DFT results

According to r²SCAN+rVV10, the reaction AsH3(g) → AsH2* + H* (dissociative adsorption) at neighbouring atoms of two dimers in one row (bare Ge and bare Ge) on clean Si(001)-2×1 (2.36 nm² cell) (remark: a state with two lone dangling bonds may have a lower, spin-polarized form) has an interatomic distance of the newly created As-Ge bond in the reaction product of 2.44 angstrom and an interatomic distance of the newly created H-Ge bond in the reaction product of 1.53 angstrom.